At the r²SCAN level, an ordered alloy with Ge substituting for 1 of 16 Ru atoms in Ru (P6₃/mmc) (electrically neutral P6̄m2 cell of Ru₁₅Ge, tensile test along [0001], fully relaxed apart from the imposed strain) (remark: run without spin, though a magnetic state lies lower at the highest stress) shows a distance between the Ru-Ge neighbours that the load stretches most (at 0% tensile strain) of 2.662 Å, a distance between the Ru-Ge neighbours that the load stretches most (at 1% tensile strain) of 2.682 Å, a distance between the Ru-Ge neighbours that the load stretches most (at 2.5% tensile strain) of 2.715 Å, a distance between the Ru-Ge neighbours that the load stretches most (at 5% tensile strain) of 2.775 Å, a distance between the Ru-Ge neighbours that the load stretches most (at 7.5% tensile strain) of 2.842 Å and a distance between the Ru-Ge neighbours that the load stretches most (at 8.8% tensile strain) of 2.882 Å.
According to PBEsol on HSE06 geometries, the gallium-germanium pair (GaZr–GeZr) in monoclinic ZrO₂ (charge 0, spin 1/2, about C1 symmetry, nucleus: Zr with 7 O at 2.02 to 2.37 Å, 2.37 Å from the atom with the most spin) (remark: a lower, rearranged state exists; the sign means little, as η is near 1) has a quadrupole coupling eQVzz/h of ⁹¹Zr of -46.6 MHz.
At the HSE06 level, tetragonal (P42/nmc) Hf₀.₅Zr₀.₅O₂ co-doped with Gd on 6.25% and Ti on 3.12% of the cation sites, with compensating vacancies on 1.56% of the O sites (zero pressure, one Zr₁₅Hf₁₄Gd₂TiO₆₃ SQS) (remark: the same calculation in r2SCAN+rVV10 missed its lab check) shows a mean static permittivity (at fixed strain) of 43.1, a lowest principal static permittivity (at fixed strain) of 22.1, a middle principal static permittivity (at fixed strain) of 48.6 and a highest principal static permittivity (at fixed strain) of 58.7.
According to r²SCAN, wurtzite GaN with Be on 25% of the cation sites and Sn on 25% of the cation sites (stress-free, one quasi-random Ga24Be12Sn12N48 cell, uniform polarization reversal through the layered hexagonal structure) (remark: the same calculation in r2SCAN+rVV10 missed its lab check; real films switch at far lower fields) has an intrinsic coercive field from the path's steepest slope (forward) of 30.7 MV/cm and an intrinsic coercive field from the path's steepest slope (backward) of 30.2 MV/cm.
According to r2SCAN+rVV10, the band of the Si-N stretch of NH2 bonded to Hf and Si (4 modes per cell) at the reacting site after the step N-HfCl3* + NH3 → N-HfCl2(NH2)* + HCl (earlier: HfCl4 binds at N-H and loses Cl as HCl) on β-Si3N4(0001) with 6.0 NH2 and 6.0 NH per nm² (1.5 nm² cell) (remark: such values missed their lab check in r2SCAN+rVV10; the product may have lower forms; less sure, as it couples to atoms that were held) has a harmonic wavenumber (intensity-weighted mean) of 800 cm-1 and a harmonic wavenumber with D in place of H of 770 cm-1.
At the LAK ΔSCF on r2SCAN geometries level, a Zn atom (neighbours O at 1.97, 1.98, 2.07, 2.23 and 2.29 Å; nearest metal Zn at 2.88 Å; 2.5 Å from the defect) at interstitial H (charge +1; as a hydroxyl; nearest metals Zn at 2.3 Å, Zn at 2.4 Å, Zn at 2.5 Å, Ga at 2.8 Å and Zn at 2.8 Å) in amorphous 1:3:6 indium-gallium-zinc oxide (remark: not checked against measurements; a learned potential made the glass; without the cell's charged background, about 0.2 eV higher per unit of positive charge) shows a core-level Zn 2p binding-energy shift (relative to its element's mean in the defect-free film) of 0.48 eV.
At the r2SCAN with HSE06 band edges level, a potassium substitutional on yttrium (KY) in monoclinic YAl₃N₄ (Cm) (ordered alloy) (remark: an unsure finite-size correction; the host's gap may be too narrow) shows a transition level above valence band (+4/+3) of 0.38 eV and a transition level below conduction band (+4/+3) of 3.33 eV.
According to RPBE//rev-vdW-DF2, Mo(PF₃)₂* dissociation to Mo(PF₃)* + PF₃* on β-Mo₂N(001) (Mo/N termination) (remark: this method puts whole depositions too far uphill) has a reaction energy (each species adsorbed separately) of 0.19 eV.
At the r2SCAN+rVV10//rev-vdW-DF2 level, the reaction BH2N(C(CH3)(NCH(CH3)2))(CH(CH3)2)* → BHN(C(CH3)(NCH(CH3)2))(CH(CH3)2)* + H* on Cu(111) (remark: the same calculation in rev-vdW-DF2 missed its lab check; a lower, chelated state may have been missed) shows an activation barrier from the adsorbed reactant of 0.60 eV.
At the r2SCAN+rVV10 level, tetragonal (P42/nmc) HfO₂ co-doped with La on 12.5% and Si on 6.25% of the cation sites, with compensating vacancies on 3.12% of the O sites (zero pressure, one Hf₂₆La₄Si₂O₆₂ SQS) (remark: this method missed its lab check; the tetragonal cell is distorted, and is tetragonal only on average) shows a mean static permittivity (at fixed strain) of 25.3, a lowest principal static permittivity (at fixed strain) of 23.2, a middle principal static permittivity (at fixed strain) of 25.6 and a highest principal static permittivity (at fixed strain) of 27.2.
According to r²SCAN, a nickel substitutional on lanthanum (NiLa) in hexagonal La₂O₃ (P3̄m1) (spin state with total moment 2 μB for defect charge -1 and 1 μB for defect charge -2, metastable form of the defect at charge -2) (remark: it has rearranged away from the named sites; the host also self-traps holes; such energies were too low in their lab check) has a vertical emission energy if radiative (hole capture at charge -2) of 1.55 eV and a vertical photoionization energy (hole release from charge -1) of 4.20 eV.
According to CCSD(T)//ωB97X-D3(BJ), the gas-phase reaction In(CH₃O)₂F + CH₃OH → In(CH₃O)₃ + HF has a reaction enthalpy at 298 K of 28.8 kJ/mol.
According to PBEsol on HSE06 geometries, F on C's site next to Sc on Si's site in 4H-SiC (P63mc) (4H polytype, charge -1, spin 1/2, on the hexagonal site of Si and the quasi-cubic site of C, about Cs symmetry, nucleus: Si with 4 C at 1.88 to 1.90 Å, 5.18 Å from the atom with the most spin, mean of 2 alike) (remark: the isotropic part lacks core polarization) has an isotropic ²⁹Si hyperfine coupling a of -28.7 MHz and an axial ²⁹Si hyperfine coupling b (A∥ = a + 2b) of -1.79 MHz.
At the LC-ωPBE-D3(BJ)/SMD//B3LYP-D4 level, the Si–N bond-breaking reaction between HF₂⁻ and a cluster mimicking silicon nitride (SiF₃-N(SiH₃)₂) under aqueous conditions (2 additional explicit waters, etchant concentration 1 mol/L, associative mechanism, alternative to the lowest-energy path located) (remark: this method missed its lab check; ωB97M-V's Si-N barriers are far below those from measured etch rates) shows a Gibbs energy barrier at 25 °C (largest rise from the reactants or any minimum reached first) of 32.9 kJ/mol.
At the r²SCAN level, tetragonal (P42/nmc) Hf0.5Zr0.5O2 with Ca on 3.12% of the cation sites, compensating vacancies on 1.56% of the O sites and uncompensated vacancies on 1.56% of the O sites (stress-free, one quasi-random Zr16Hf15CaO62 cell) (remark: the same calculation in r2SCAN+rVV10 missed its lab check; functionals disagree widely) shows a mean static permittivity (at fixed strain) of 74.2, a lowest principal static permittivity (at fixed strain) of 20.0, a middle principal static permittivity (at fixed strain) of 72.0 and a highest principal static permittivity (at fixed strain) of 130.7.
According to HISS, Mg on Hf's site next to a vacancy of O in monoclinic HfO2 (P21/c) (on the O site with 3 Hf neighbours at a mean 2.08 Å, net spin 1 μB at charge +1 and 0 μB at charge 0) (remark: one charge is never the lowest (negative U); the host also self-traps holes; such barriers missed their lab check, and real ones can be far lower) has a classical capture barrier from the configuration-coordinate curves (hole capture at charge 0) of 0.01 eV and a Marcus capture barrier (hole capture at charge 0) of 0.01 eV.
At the r2SCAN+rVV10 level, initially unpassivated GaAs(110) with hydrogen adsorbed to an areal density of 1.5 atoms/nm² (surface unit cell of 1.35 nm²) shows a mean Bader charge before the modification (surface As bonded to 1 H of the added atoms) of -0.63 e, a mean Bader charge after the modification (surface As bonded to 1 H of the added atoms) of -0.30 e, a mean length of the intact back bonds to Ga before the modification (surface As bonded to 1 H of the added atoms) of 2.435 Å and a mean length of the intact back bonds to Ga after the modification (surface As bonded to 1 H of the added atoms) of 2.480 Å.
According to HSE06 band edges on the r2SCAN+rVV10 line-up, a shorted capacitor of wurtzite Zn0.67Mg0.33O (0001) between Hf(0001) electrodes (8 cation planes thick, ordered alloy with zigzag chains of the rarer cation, hcp Hf strained to fit the film, single domain) (remark: this method missed its lab check; an interface reacted; a band edge is near the Fermi level in r2SCAN+rVV10, so carriers may spill into the film) has an electron barrier (interface that the polarization points away from) of -0.08 eV, an electron barrier (interface that the polarization points toward) of 0.14 eV, a hole barrier (interface that the polarization points away from) of 3.53 eV and a hole barrier (interface that the polarization points toward) of 3.31 eV.
At the PBE0-D3(BJ) on r2SCAN+rVV10 geometries level, the reaction Ga-O + HF → Ga-F + H-O of one molecule with one Ga-O bond in Ga₂O₃ in non-crystalline form (avg. over 3 typical bond sites) (remark: the same calculation in r2SCAN+rVV10 missed its lab check on reaction energies; a learned potential made the glass; the search is unsure in glasses with a metal; many such bonds gave no path; at some sites the attacked bond doesn't fully break; at some sites it includes a lasting rearrangement of the glass) shows a reaction energy (from the free gas and the empty glass, negative if favourable) of -0.21 eV.
According to ωB97M-V//ωB97X-D3(BJ), the gas-phase protolysis Sc(Me-amd)Cp2 + N2H4 → Sc(NH2NH)Cp2 + HMe-amd (HMe-amd: N,N'-dimethylacetamidine, Me-amd: N,N'-dimethylacetamidinate) (remark: this method missed its lab check on transition metals' reaction enthalpies) has a reaction enthalpy at 298 K of 66.7 kJ/mol, a Gibbs energy of reaction at 100 °C and 1 bar of 62.3 kJ/mol, a Gibbs energy of reaction at 200 °C and 1 bar of 59.7 kJ/mol, a Gibbs energy of reaction at 300 °C and 1 bar of 56.8 kJ/mol and a Gibbs energy of reaction at 400 °C and 1 bar of 53.6 kJ/mol.
According to r2SCAN+rVV10, rock salt ZnS with Mg on 50% of the cation sites (stress-free, one quasi-random Zn24Mg24S48 cell) (remark: the same calculation in HSE06 missed its lab check) has a calculated band gap (counting any defect levels) of 1.2 eV.
According to r²SCAN, Ga on Si's site next to interstitial Cu in alpha-quartz SiO2 (P3221) (charge 0) (remark: such values missed their lab check) has an initial-state Si 2p binding-energy shift from the perfect crystal (one atom 4.1 Å from the defect's centre) of 0.55 eV.
According to HSE06-D3(BJ)//r2SCAN+rVV10, the ligand transfer F* + BCl3 → Cl* + BFCl2, which hands Cl to a top Sc atom (originally bonded to 5 F; already with 1 Cl in place of as many F) on fivefold site on the (100) surface of ScF₃ (surface unit cell of 1.62 nm²) (remark: not checked against measurements; other bonds change too; the product has a lower form) has a reaction energy (from the separated reactants to the separated products) of 0.14 eV and a desorption energy of the gaseous product of 0.64 eV.
At the HSE06 ΔSCF on r2SCAN+rVV10 geometries level, a Ti atom (in C2H8NOTi; bonded to O and N, and to 2 O of the surface) of the adsorbed product of the step (O)2Ti(NMe2)2* + H2O → (O)2Ti(NMe2)(OH)* + HNMe2 (earlier: Ti(NMe2)4 binds at O-H and loses NMe2 as HNMe2, then the grafted group loses NMe2 as HNMe2 to another O-H) on hydroxylated anatase TiO₂(001) at a terminal OH coverage of 4.7 nm⁻² (at a coverage of 0.78/nm²) (remark: not checked against measurements; the real surface's full reconstruction is left out; one NMe2 had taken a further hydrogen beforehand, which the equation doesn't show; the product may have lower forms; less sure, as electrons probably drifted into a level that the hole pulls down; less sure for a transition metal in a compound) shows a core-level Ti 2p3/2 binding-energy shift (relative to Ti bonded to 4 N in gaseous Ti(NMe2)4) of 2.89 eV.
At the rev-vdW-DF2 level, an ordered monolayer of the carboxylic acid C11H5F17O2 (R-COOH → RCOO* + ½ H2, R = 1H,1H,2H,2H-perfluorodecyl) on bare CoSi2(111), ending in a Si-Co-Si trilayer (remark: this kind of calculation missed its lab check) shows a packing density with the lowest energy per molecule (out of 2.34, 2.73 and 3.28) of 3.28 molecules/nm².
At the harmonic transition-state theory on rev-vdW-DF2 level, SiH₃CH₃(ads) → CH₃(ads) + SiH₃(ads) on Si-terminated MoSi₂(112) (tetragonal phase) precovered with 19.4×10¹⁴ Mo atoms/cm² (1.24 nm² surface supercell) (remark: this method missed its lab check on clean surfaces' barriers) shows a log10 of the reaction probability per collision from the gas (300 °C) of 0.0.
According to r2SCAN+rVV10 on rescaled r2SCAN geometries, oxygen in an interstitial position (Oᵢ) in trigonal Nb₂N (P3̄1m) (p(H₂O) = p(H₂) = 1 bar, assuming no compound formation) (remark: not checked against measurements; beyond the dilute limit, so only a formal value) has a log10 of the solubility in O atoms per host atom (100 °C) of 4.6, a log10 of the solubility in O atoms per host atom (400 °C) of 1.3 and a log10 of the solubility in O atoms per host atom (800 °C) of 0.0.
According to r2SCAN molecular dynamics, the recoil ejection of SiHO2 from the surface of Si0.5Ge0.5(100)-(2×1), with one H on each dimer atom, then modified (added O: 6.5 per nm²) (kick along the outward normal to the group SiHO2 as a whole with ligands that it shared with its neighbours, which has 1 Si-O, 1 O-Ge and 1 O-Si bonds to the surface and whose Si lies 1.21 Å below the highest atom, 1.22 nm² cell at 0 K, one trajectory after a recoil of 16.16 eV) has a greatest force pulling the SiHO2 back of 8.83 eV/Å, a rise of the SiHO2 at the greatest force of 0.530 Å, an angle of its flight from the normal (as the SiHO2 comes clear) of 15 degrees, a kinetic energy of its lateral motion (as the SiHO2 comes clear) of 0.17 eV, a kinetic energy of its rotation and vibration (as the SiHO2 comes clear) of 0.91 eV and a kinetic energy of the slab (as the SiHO2 comes clear) of 2.53 eV.
At the PBE0-D3(BJ)//ωB97X-D3(BJ) level, the pre-reaction complex of the gas-phase protolysis ReF₆ + (CH₃)₃CNH₂ → Re((CH₃)₃CNH)F₅ + HF (in the doublet electronic state) (remark: not checked against measurements; strong spin-orbit coupling is left out) shows an enthalpy at 298 K relative to the separated reactants of -69.4 kJ/mol.
At the HSE06 on r2SCAN geometries level, an O atom (bonded to 3 Ga; 3.79 Å from the defect) at interstitial H (charge +1; as a hydroxyl; nearest metals Ga at 2.4 Å, Ga at 2.5 Å, Ga at 2.6 Å, Ga at 2.8 Å and Ga at 3.1 Å) in amorphous In-Ga-O with In:Ga = 1:5 (remark: such values missed their lab check; a learned potential made the glass; includes a lasting rearrangement of the glass) shows a quadrupole coupling C_Q of ¹⁷O of 6.90 MHz.
According to HISS, a Si vacancy near the Si₄O₅N₂/Si(001) interface (in the silicon, 1.0 Å away from interface 1) (remark: one site in one model; one charge is only metastable; a nearby site is lower; a lower state of another sort isn't counted; the same calculation in HSE06 missed its lab check) has a transition level above valence band of Si (0/-1) of 1.56 eV and a transition level above valence band of Si (-1/-2) of 1.92 eV.
At the optB88-vdW//rev-vdW-DF2 level, a single Ir adatom on Ir(111) with N preadsorbed at 3.9 × 10¹⁴ atoms/cm² (1.03 nm² surface supercell) (remark: the same calculation in rev-vdW-DF2 missed its lab check on clean surfaces) shows a formation energy (against Ir(s)) of 2.02 eV and a change in adsorption energy from the clean surface (positive if weaker) of 0.29 eV.